Simulation summary

| Crystal | Space group | System | Method | Remark | Result |
|---|---|---|---|---|---|
| AuAgO2 | P2_1/c, no. 14 | C-on-O substitution | r2SCAN with HSE06 band edges | further charges may be stable | number of unpaired spins in charge state 0 0.00; number of unpaired spins in charge state -1 1 |
| VCa2O4Cl | Pbcm, no. 57 | vanadium-on-Ca antisite defect, 4d site at (0.36, 0.53, 0.25) | r2SCAN with HSE06 band edges | - | number of unpaired spins in charge state +3 0.00; number of unpaired spins in charge state +2 1; number of unpaired spins in charge state +1 2; number of unpaired spins in charge state 0 3; number of unpaired spins in charge state -1 4 |
| GaLaSr2O5 | Fmmm, no. 69 | Mg-on-La substitution | r2SCAN with HSE06 band edges | - | number of unpaired spins in charge state +1 0.00; number of unpaired spins in charge state 0 1; number of unpaired spins in charge state -1 0.00 |
| CuAu-ordered In0.5Ga0.5P | - | P-on-In antisite defect | r2SCAN with HSE06 band edges | - | number of unpaired spins in charge state +2 0.00; number of unpaired spins in charge state +1 1; number of unpaired spins in charge state 0 0.00; number of unpaired spins in charge state -1 1 |
| SiN2 | Pa-3, no. 205 | O-on-N substitution | r2SCAN with HSE06 band edges | - | number of unpaired spins in charge state +1 0.00; number of unpaired spins in charge state 0 1; number of unpaired spins in charge state -1 0.00 |
| chalcopyrite MgGeSb2 | - | As-on-Ge substitution | r2SCAN+rVV10 with HSE06 band edges | - | number of unpaired spins in charge state +1 0.00; number of unpaired spins in charge state 0 1; number of unpaired spins in charge state -1 0.00 |
| Zr3Ba4O10 | I4/mmm, no. 139 | Al-on-Zr substitution, 4e site (0, 0, 0.14) | r2SCAN with HSE06 band edges | further charges may be stable | number of unpaired spins in charge state 0 1; number of unpaired spins in charge state -1 0.00 |
| Ca3SbBO3 | P6_3/mmc, no. 194 | Be-on-B substitution | r2SCAN with HSE06 band edges | further charges may be stable | number of unpaired spins in charge state 0 1; number of unpaired spins in charge state -1 0.00 |
| α-Zn2V2O7 | C2/c | Al on Zn's site | r2SCAN with HSE06 band edges | further charges may be stable | number of unpaired spins in charge state +1 0.00; number of unpaired spins in charge state 0 1 |
| diamond cubic Si | Fd-3m | interstitial C | r2SCAN with HSE06 band edges | - | number of unpaired spins in charge state +1 1; number of unpaired spins in charge state 0 0.00; number of unpaired spins in charge state -1 1 |
| GaInZnO4 | R3m, no. 160 | W-on-Ga substitution | r2SCAN with HSE06 band edges | further charges may be stable | number of unpaired spins in charge state +3 0.00; number of unpaired spins in charge state +2 1 |
| CaSe2O5 | Pbca, no. 61 | Ca self-interstitial | r2SCAN with HSE06 band edges | further charges may be stable | number of unpaired spins in charge state +2 0.00; number of unpaired spins in charge state +1 1; number of unpaired spins in charge state 0 0.00 |